compound & case & functional & remark & ΔEel for the reaction [eV] & reaction free energy at 200 °C with each gas at 1 bar [eV] & reaction free energy at 300 °C with each gas at 1 bar [eV] & reaction free energy at 400 °C with each gas at 1 bar [eV] \\
\hline
the reaction HfCl4(g) + 4 SiH2Cl2(g) → HfSi2(s) + 2 SiCl2(g) + 8 HCl(g) & - & RPBE//rev-vdW-DF2 & this method missed its lab check, putting depositions too far uphill & 9.49 & 6.20 & 5.57 & 4.93 \\
reaction 2 Ni(acac)2(g) + 14 Al(CH3)2Cl(g) + 13/2 H2(g) → Ni2Al3(s) + 4 Al(acac)(CH3)2(g) + 7 Al(CH3)Cl2(g) + 13 CH4(g) & acac: acetylacetonate & optB88-vdW//rev-vdW-DF2 & this method missed its lab check, putting depositions too far uphill & -19.02 & -17.03 & -16.84 & -16.62 \\
reaction MoOCl4(g) + 3 SiH3CH3(g) → MoSi2(s) + SiCl4(g) + CO(g) + 5 H2(g) + 2 CH4(g) & - & RPBE//rev-vdW-DF2 & this method missed its lab check, putting depositions too far uphill & -1.72 & -4.52 & -5.03 & -5.55 \\
overall reaction WBr₅(g) + (5/2) H₂O(g) = W(s) + (5/4) O₂(g) + 5 HBr(g) & - & r²SCAN+rVV10//rev-vdW-DF2 & this method missed its lab check, putting depositions too far uphill & 7.20 & 5.00 & 4.65 & 4.30 \\